| Crystal | System | Method | Remark | Log10 of the forward rate constant in s⁻¹ (200 °C) | Log10 of the forward rate constant in s⁻¹ (300 °C) | Log10 of the forward rate constant in s⁻¹ (400 °C) | Log10 of the reaction probability per collision from the gas (300 °C, if the layer doesn't block it) |
|---|---|---|---|---|---|---|---|
| reaction Rh(hfac)(CO)2* → Rh(CO)2* + hfac* on Rh(111) precovered with 5.7 CO per nm² | 1.57 nm² cell, hfac: hexafluoroacetylacetonate | harmonic transition-state theory on optB88-vdW//rev-vdW-DF2 | the same calculation in rev-vdW-DF2 missed its lab check on clean surfaces' barriers; the barrier may be too high, as the path starts above the reactants' lowest state; may be too fast, as any rise to the separated fragments isn't counted | 2.0 | 3.8 | 5.0 | 0.0 |